At the HSE level, Ti3O3N2 (C2/m) shows a computed Eg of 2.99 eV.
According to r²SCAN, orthorhombic CsTi₃O₅ (Cmcm) has a density ρ of 4.79 g/cm³, an energy above the convex hull of competing phases of 89 meV/atom, an E_coh of 6.08 eV per atom and a Fermi-level density of states of 0.30 per eV per atom.
At the r2SCAN+rVV10 level, the (010) orthorhombic BaCu₂TiS₄ surface (Pbcm) shows an electron affinity Eea calculated with a semilocal XC functional of 2.77 eV and an ionisation potential from a semi-local functional of 4.35 eV.
At the r²SCAN level, tetragonal BiFeCl₄ (P4/nnc) shows an E_f of -1.03 eV per atom.
According to r²SCAN, the (0001) rhombohedral SiC surface (R3̄m) has a surface formation energy of 3.43 J/m2. Measurements on SiC (phase not stated) find a mean surface energy of 2.8 J/m² (ceramic).
According to r²SCAN, Au5Zn (R32) has a B0 of 148 GPa.
At the r2SCAN+rVV10 level, rhombohedral Na₂Ba₂HgPo₂Te (R3̄m) shows a magnetic moment of 0.00 μB per atom.
According to r²SCAN, Li2SrO2 (Pnma) has an E_f of -2.29 eV per atom.
According to r²SCAN, monoclinic Tc₃Ge (C2/m) has a magnetic moment of 0.00 μB per atom.
At the r²SCAN level, Co4Sn7Ge (Amm2) shows a magnetic moment of 0.00 μB per atom.
According to r²SCAN, cubic Pa₃Si (Pm3̄m) (remark: metallic, and in good metals electrons carry most of the heat) has a mean sound velocity (Debye average) of 2.28 km s⁻¹, a highest acoustic velocity v_max over all propagation directions of 4.38 km s⁻¹, a minimum acoustic velocity v_min over all propagation directions of 1.39 km s⁻¹, a longitudinal acoustic impedance of the polycrystalline aggregate of 52.2 MRayl and a κ_min (Cahill, 300 K) of 0.55 W/(m K).
At the G0W0 with spin-orbit coupling level, Ac4AsP3 (Pm-3m) shows a computed Eg of 0.41 eV.